r2SCAN meta-GGA gives Ti2Be17 in R-3m a bulk modulus of 130 GPa.